{"formula": "HfZr2NbS8", "sg": "C2/m, monoclinic", "case": "2D sheet, 1L nanosheet", "xc": "rev-vdW-DF2", "cleavage energy [J/m2]": 0.36}
{"formula": "CdClI", "sg": "P21/m, monoclinic", "case": "2D sheet, N = 2 layers", "xc": "rVV10", "cleavage energy [J/m2]": 0.24}